Computed values

DFT-r2SCAN predicts that Pd2Pt7CuSb2 (Cmmm) has a mean atoms-in-molecules (AIM) charge on Pd of -0.13 e, a mean atoms-in-molecules (AIM) charge on Pt of -0.28 e, a mean atoms-in-molecules (AIM) charge on Cu of 0.47 e and a mean atoms-in-molecules (AIM) charge on Sb of 0.89 e.
DFT-r2SCAN gives Sc5HfC4 (C2/m) a mean atoms-in-molecules (AIM) charge on Sc of 1.47 e, a mean atoms-in-molecules (AIM) charge on Hf of 2.04 e and a mean atoms-in-molecules (AIM) charge on C of -2.23 e.